Task: estimate the HSE06 (partly with r²SCAN force constants) + T-matrix and Boltzmann transport result for As on P's site in zinc-blende InP [F-43m] (neutral, 1e20 defects/cm³) (remark: the same calculation in r2SCAN missed its lab check).
Answer: mean phonon scattering rate at 0.5 THz due solely to defect-induced IFC changes 0.00052 ns⁻¹, mean phonon scattering rate at 1 THz due solely to defect-induced IFC changes 0.014 ns⁻¹, mean phonon scattering rate at 1.5 THz due solely to defect-induced IFC changes 0.20 ns⁻¹, mean phonon scattering rate at 2 THz due solely to defect-induced IFC changes 3.8 ns⁻¹ and mean phonon scattering rate at 3 THz due solely to defect-induced IFC changes 3.7 ns⁻¹

Task: estimate the PBEsol (partly with r²SCAN force constants) + T-matrix and Boltzmann transport result for antimony replacing silicon (SbSi) in 4H-SiC (4H, hex. Si site, net charge +1, 1E+20 defects/cc, excl. free-carrier scattering) (remark: the same calculation in r2SCAN missed its lab check on dopants that give free carriers; the defect's scattering is probably a little low; from a small supercell, whose images affect the defect strongly).
Answer: mean phonon scattering rate at 2 THz due solely to defect-induced IFC changes 0.016 ns⁻¹, mean phonon scattering rate at 3 THz due solely to defect-induced IFC changes 0.11 ns⁻¹, mean phonon scattering rate at 4 THz due solely to defect-induced IFC changes 0.49 ns⁻¹, mean phonon scattering rate at 6 THz due solely to defect-induced IFC changes 5.0 ns⁻¹, mean phonon scattering rate at 8 THz due solely to defect-induced IFC changes 41 ns⁻¹ and mean phonon scattering rate at 12 THz due solely to defect-induced IFC changes 13 ns⁻¹

Task: estimate the r²SCAN + T-matrix and Boltzmann transport result for cobalt replacing gallium (CoGa) in zinc blende GaAs [F-43m, cubic] (defect density 1e20 cm-3, -1 charge state, 3 unpaired spins, electron-phonon scattering not included) (remark: this method missed its lab check on dopants that give free carriers; the defect's scattering is probably a little low; leaves out scattering by the defect's spin or reorientation; the change in the bonds probably reaches beyond the atoms calculated).
Answer: mean phonon scattering rate at 0.5 THz due solely to defect-induced IFC changes 0.0079 ns⁻¹, mean phonon scattering rate at 1 THz due solely to defect-induced IFC changes 0.15 ns⁻¹, mean phonon scattering rate at 1.5 THz due solely to defect-induced IFC changes 0.99 ns⁻¹, mean phonon scattering rate at 2 THz due solely to defect-induced IFC changes 5.6 ns⁻¹, mean phonon scattering rate at 3 THz due solely to defect-induced IFC changes 5.9 ns⁻¹ and mean phonon scattering rate at 4 THz due solely to defect-induced IFC changes 2.2 ns⁻¹

Q: What does PBEsol (partly with r²SCAN force constants) + T-matrix and Boltzmann transport give for fluorine replacing oxygen (FO) in alpha-Ga2O3 [R-3c, rhombohedral] (+1 charge state, 1 × 10²⁰ defects per cm³, excluding phonon scattering by free carriers) (remark: the same calculation in r2SCAN missed its lab check on dopants that give free carriers; the defect's scattering is probably a little low)?
A: The mean phonon scattering rate at 1.5 THz due solely to defect-induced IFC changes is 0.35 ns⁻¹, the mean phonon scattering rate at 2 THz due solely to defect-induced IFC changes is 1.2 ns⁻¹, the mean phonon scattering rate at 3 THz due solely to defect-induced IFC changes is 7.1 ns⁻¹, the mean phonon scattering rate at 4 THz due solely to defect-induced IFC changes is 22 ns⁻¹, the mean phonon scattering rate at 6 THz due solely to defect-induced IFC changes is 25 ns⁻¹ and the mean phonon scattering rate at 8 THz due solely to defect-induced IFC changes is 54 ns⁻¹.